RhSn (P6$_3$/mmc), (10$\bar{1}$0) surface, 10.1 Å thick
functional: r²SCAN
mean nearest-neighbor separation: 2.625 Å
distance between the top and bottom atomic planes of the slab: 8.475 Å
minimum nearest-neighbour distance: 2.587 Å